{"formula": "rhombohedral Au2In3Sn", "sg": "R3m", "xc": "PBE", "density of electronic states g(E) within roughly 0.4 eV on either side of the Fermi level [states/eV per atom]": 0.367}
{"formula": "tetragonal Nb3Ga2", "sg": "P4/mbm", "case": "V_Nb (q = 0) (6-fold site), 30-site supercell", "xc": "rSCAN", "density of electronic states g(E) within roughly 0.4 eV on either side of the Fermi level [states/eV per atom]": 0.499}
{"formula": "Ti2WMoSi4", "sg": "Pmm2", "case": "Zr substituting for Ti (next to 6 Si, 2 Ti and 4 W), 1 in 8", "xc": "MS2", "density of electronic states g(E) within roughly 0.4 eV on either side of the Fermi level [states/eV per atom]": 0.414}
{"formula": "cubic palladium diselenide", "sg": "Pa-3", "xc": "PBE", "density of electronic states g(E) within roughly 0.4 eV on either side of the Fermi level [states/eV per atom]": 0.591}
{"formula": "PdS2", "sg": "Pbca", "xc": "LDA", "density of electronic states g(E) within roughly 0.4 eV on either side of the Fermi level [states/eV per atom]": 0.216}
{"formula": "cubic ordered Hf0.75Zr0.25N", "sg": "Pm-3m", "xc": "WC", "density of electronic states g(E) within roughly 0.4 eV on either side of the Fermi level [states/eV per atom]": 0.299}
{"formula": "tetragonal Ta2Se", "sg": "P4/nmm", "case": "Nb_Ta (8-fold site), 1 out of 16", "xc": "PBE+D3(BJ)", "density of electronic states g(E) within roughly 0.4 eV on either side of the Fermi level [states/eV per atom]": 0.533}
{"formula": "tetragonal WMo5", "sg": "P4/mmm", "xc": "PBEsol", "density of electronic states g(E) within roughly 0.4 eV on either side of the Fermi level [states/eV per atom]": 0.600}
{"formula": "monoclinic HfZr2TaS8", "sg": "P2", "xc": "optB88-vdW", "remark": "doubtful", "density of electronic states g(E) within roughly 0.4 eV on either side of the Fermi level [states/eV per atom]": 0.283}
{"formula": "skutterudite cobalt triphosphide", "xc": "r²SCAN", "remark": "doubtful", "density of electronic states g(E) within roughly 0.4 eV on either side of the Fermi level [states/eV per atom]": 0.036}
{"formula": "orthorhombic GdCo4Ni", "sg": "Cmmm", "xc": "WC", "density of electronic states g(E) within roughly 0.4 eV on either side of the Fermi level [states/eV per atom]": 1.371, "spin polarization P close to the Fermi level [%]": -58.34, "max. atomic spin moment ms [μB]": 6.802}
{"formula": "In3Al2GaAs3Sb3", "sg": "Cm", "case": "Ge substituting for In (site 2 of 2), 16.7% Ge", "xc": "r²SCAN", "remark": "doubtful", "density of electronic states g(E) within roughly 0.4 eV on either side of the Fermi level [states/eV per atom]": 0.142}
{"formula": "NiB", "sg": "Pnma", "xc": "PBE", "density of electronic states g(E) within roughly 0.4 eV on either side of the Fermi level [states/eV per atom]": 0.408}
{"formula": "rhombohedral PtTe", "sg": "R-3m", "case": "V_Te (q = 0), 28-atom supercell at -1% (0001) epitaxial strain", "xc": "PBE", "density of electronic states g(E) within roughly 0.4 eV on either side of the Fermi level [states/eV per atom]": 0.519}
{"formula": "monoclinic NbW3S5Se3", "sg": "Cm", "case": "V_W (q = 0) (next to 5 S and 1 Se), 24-site supercell", "xc": "optB86b-vdW", "remark": "doubtful", "density of electronic states g(E) within roughly 0.4 eV on either side of the Fermi level [states/eV per atom]": 0.447}
{"formula": "orthorhombic Ge2SiC", "sg": "Pmm2", "case": "Al_C, 1 out of 8", "xc": "PBE", "density of electronic states g(E) within roughly 0.4 eV on either side of the Fermi level [states/eV per atom]": 0.180}